compound	symmetry	case	functional	remark	result
gas-phase dissociative electron attachment e⁻ + GaHEt → GaH + C2H5⁻	-	-	ωB97M-V//ωB97X-D3(BJ)	not checked against measurements	thermodynamic energy threshold E_thr at 0 K 1.46 eV
bare (110) face of tungsten	-	Mo(CO)6 adsorbed on a full inhibitor layer of butylamine (bound by BuNH2 → C4H10N* + ½ H2; 6.1 per nm²), A = 1.48 nm², P = 10 Pa	transition-state theory on optB88-vdW//r²SCAN+rVV10	not checked against measurements; with estimated vibrations	log10(θ) at adsorption-desorption equilibrium for the intact molecule, 250 °C, reactions ignored -9.1
tetragonal Hf2Zn	I4/mmm	r2SCAN-relaxed structure	HSE06 + Boltzmann transport with a constant mean free path	the same calculation in r2SCAN missed its lab check	ordinary Hall coefficient R0 at 295 K in a weak field parallel to a (negative for electron-like carriers) -2.50 ×10⁻¹⁰ m³/C; weak-field ordinary Hall constant at 295 K for a c-axis field (positive if hole-like) -1.65 ×10⁻¹⁰ m³/C; ordinary RH at 295 K (low-field limit, directional average, negative if electron-like) -2.22 ×10⁻¹⁰ m³/C
bare (0001) face of ruthenium	-	reaction [C5H7O2]* + Ru(PhEt)(Et-chd) → [C5H7O2]Ru(PhEt)* + Et-chd (Ru(PhEt)(Et-chd) = (1-ethyl-1,4-cyclohexadiene)(ethylbenzene)ruthenium) at a full inhibitor layer of acetylacetone (enol) (bound by Hacac → C5H7O2* + ½ H2; 2.5 per nm²), less one molecule per cell,, 1.57 nm² periodic slab model	r²SCAN+rVV10	not checked against measurements; other bonds change too	E(separated products) − E(separated reactants) -0.87 eV